| Formula | Space group | System | Theory | Remark | Result | lab value |
|---|---|---|---|---|---|---|
| NiCu4Al5 | P4/mmm | (101) surface, 5.8 Å film | mBEEF | - | calculated band gap 0.0 eV | - |
| Pt₃Ni₄ | Immm, orthorhombic | - | WC | doubtful: it includes the strain energy of another functional's geometry | energy of formation -0.1 eV per atom | - |
| Pd₉CuIn₂ | P4/mmm, tetragonal | neutral copper on the indium site (CuIn), relative to the pure elements, supercell of 24 atoms | BEEF-vdW | doubtful: it includes the strain energy of another functional's geometry | defect formation energy 1.2 eV | - |
| stannic oxide | P4₂/nmc, tetragonal | - | DFT-r2SCAN | - | calculated band gap 1.7 eV | SnO2 (P42/mnm): band gap = 3.7 eV (n-type) |
| RuCuAl₂ | Fm-3m, cubic | (110) slab, film thickness 6.3 Å | DFT-r2SCAN | - | density of states within about 0.2 eV of the Fermi level 0.412 states/eV per atom | - |
| ordered Hf₀.₅Zr₀.₅S₀.₇₅Se₁.₂₅ | Pm, monoclinic | titanium-for-zirconium substitution (TiZr) (next to 1 S and 5 Se), 1 out of 4 | r2SCAN+D3(BJ)-ATM | - | substitution energy 1.0 eV | - |
| Cr₂Pd₅Pt | I4/mmm, tetragonal | - | DFT-PBEsol | not the ground state | elastic Debye temperature 377.3 K; highest zone-centre vibration of the computed cell 263.0 cm⁻¹ | - |
| Ca₂MgPd₃Sb₄ | P-4m2, tetragonal | neutral antimony monovacancy (VSb) (site 1 of 3), 30-atom host supercell | DFT-HSE06 | - | density of states within about 0.4 eV of the Fermi level 0.312 states/eV per atom | - |
| Sb4SSeTe4 | - | neutral Sb vacancy (site 2 of 4) in a sheet, 20-atom cell | DFT-HSE06 | doubtful | net spin moment of the cell 0.000 μB; largest spin moment on one atom 0.001 μB | - |
| Fischer's salt (K₃CoN₆O₁₂) | - | neutral hydrogen in an interstitial position (Hᵢ), 44-atom host supercell | DFT-r2SCAN | - | net spin moment of the cell 1 μB; largest spin moment on one atom 0.257 μB | - |
| aluminium niobate | C2/c, monoclinic | - | DFT-HSE06 | - | calculated smallest direct gap 4.491 eV | - |
| Pt₃Se₄ | R-3m, rhombohedral | neutral nitrogen in an interstitial position (Nᵢ), 28-atom cell, Se-rich growth conditions | DFT-HSE06 | doubtful: it includes the strain energy of another functional's geometry | defect formation energy 3.9 eV | - |